Relaxed structures from a DFT study of an ordered alloy with Cd on 1 of 8 In sites in InP (F-43m); neutral In7CdP8 cell of symmetry F-43m, in shear on (111) along [11-2]

They can include metastable forms, forms that only their symmetry keeps from distorting, and reference structures, such as a clean host or a free molecule. Many lattices were held, and may come from another functional.

The crystal with its guest (In7CdP8), relaxed in RPBE with its shear strain held at 28% and its other strains free:
{"group": "Cm", "cell": {"a": 13.746, "b": 8.923, "c": 9.49, "beta": 133.31}, "sites": [["Cd", "2a", 0.4946, 0.5, 0.9938], ["In", "2a", 0.0006, 0.5, 0.0004], ["In", "2a", 0.4932, 0.5, 0.4929], ["In", "2a", 0.4984, 0, 0.4983], ["In", "4b", 0.2468, 0.251, 0.4947], ["In", "4b", 0.2469, 0.2509, 0.9984], ["P", "2a", 0.3781, 0, 0.6277], ["P", "2a", 0.3783, 0, 0.1294], ["P", "2a", 0.38, 0.5, 0.6272], ["P", "2a", 0.3802, 0.5, 0.1334], ["P", "4b", 0.1248, 0.25, 0.1252], ["P", "4b", 0.1298, 0.2494, 0.6302]]}

The crystal with its guest (In7CdP8), relaxed in RPBE with its shear strain held at 31.5% and its other strains free:
{"group": "Cm", "cell": {"a": 13.687, "b": 8.96, "c": 9.617, "beta": 134.54}, "sites": [["Cd", "2a", 0.4935, 0.5, 0.9932], ["In", "2a", 0.0004, 0.5, 0.0003], ["In", "2a", 0.4921, 0.5, 0.492], ["In", "2a", 0.4981, 0, 0.498], ["In", "4b", 0.2461, 0.2508, 0.4942], ["In", "4b", 0.2461, 0.2508, 0.9978], ["P", "2a", 0.3791, 0, 0.6284], ["P", "2a", 0.3792, 0, 0.1302], ["P", "2a", 0.3806, 0.5, 0.6273], ["P", "2a", 0.3808, 0.5, 0.1343], ["P", "4b", 0.1252, 0.2498, 0.1253], ["P", "4b", 0.1308, 0.2493, 0.6309]]}

The crystal with its guest (In7CdP8), relaxed in RPBE with its shear strain held at 35% and its other strains free:
{"group": "Cm", "cell": {"a": 13.598, "b": 8.991, "c": 9.515, "beta": 134.21}, "sites": [["Cd", "2a", 0.0004, 0, 0.0083], ["In", "2a", 0, 0.5, 0.0001], ["In", "2a", 0, 0, 0.5024], ["In", "2a", 0.0003, 0.5, 0.5095], ["In", "4b", 0.2483, 0.2506, 0.0031], ["In", "4b", 0.252, 0.2493, 0.5068], ["P", "2a", 0.246, 0.5, 0.8646], ["P", "2a", 0.2486, 0, 0.8683], ["P", "2a", 0.2508, 0.5, 0.3705], ["P", "2a", 0.2539, 0, 0.3724], ["P", "4b", 0.4998, 0.2504, 0.8742], ["P", "4b", 0.4998, 0.2491, 0.3679]]}

The crystal with its guest (In7CdP8), relaxed in RPBE with its shear strain held at 38.5% and its other strains free:
{"group": "Cm", "cell": {"a": 13.495, "b": 9.01, "c": 9.283, "beta": 132.94}, "sites": [["Cd", "2a", 0.001, 0, 0.0105], ["In", "2a", 0.0002, 0, 0.5031], ["In", "2a", 0.0003, 0.5, 0.5106], ["In", "2a", 0.0003, 0.5, 0.0016], ["In", "4b", 0.2484, 0.2507, 0.0042], ["In", "4b", 0.2525, 0.2492, 0.5084], ["P", "2a", 0.245, 0.5, 0.8622], ["P", "2a", 0.2481, 0, 0.8664], ["P", "2a", 0.2509, 0.5, 0.3695], ["P", "2a", 0.2543, 0, 0.3718], ["P", "4b", 0.4995, 0.2491, 0.3659], ["P", "4b", 0.4995, 0.2504, 0.8736]]}

The crystal with its guest (In7CdP8), relaxed in RPBE with its shear strain held at 45.5% and its other strains free:
{"group": "Cm", "cell": {"a": 13.35, "b": 8.982, "c": 8.858, "beta": 130.4}, "sites": [["Cd", "2a", 0.0033, 0, 0.0193], ["In", "2a", 0, 0.5, 0.5122], ["In", "2a", 0.0001, 0, 0.5027], ["In", "2a", 0.0012, 0.5, 0.0096], ["In", "4b", 0.2468, 0.2506, 0.0057], ["In", "4b", 0.2549, 0.2496, 0.516], ["P", "2a", 0.2414, 0.5, 0.8529], ["P", "2a", 0.2446, 0, 0.8576], ["P", "2a", 0.2532, 0.5, 0.3689], ["P", "2a", 0.2571, 0, 0.3724], ["P", "4b", 0.4983, 0.2486, 0.3559], ["P", "4b", 0.4995, 0.2507, 0.8746]]}

The crystal with its guest (In7CdP8), relaxed in RPBE with its shear strain held at 42% and its other strains free:
{"group": "Cm", "cell": {"a": 13.413, "b": 9.008, "c": 9.062, "beta": 131.68}, "sites": [["Cd", "2a", 0.0022, 0, 0.0144], ["In", "2a", 0.0001, 0.5, 0.5112], ["In", "2a", 0.0004, 0, 0.5031], ["In", "2a", 0.0004, 0.5, 0.0046], ["In", "4b", 0.2478, 0.2508, 0.0049], ["In", "4b", 0.2535, 0.2497, 0.5116], ["P", "2a", 0.2435, 0.5, 0.8581], ["P", "2a", 0.2467, 0, 0.8631], ["P", "2a", 0.2516, 0.5, 0.3683], ["P", "2a", 0.2556, 0, 0.3727], ["P", "4b", 0.4991, 0.2489, 0.3619], ["P", "4b", 0.4994, 0.2506, 0.8739]]}
